Computed values

Within DFT-r2SCAN, a (0 0 1)-oriented CuTi2 surface [#139] is found to have a surface energy of 1.93 J/m2.

The (010) surface of NdMg2RuO6 [Pc] was studied in DFT-r2SCAN, where its surface energy equals 1.42 J/m2.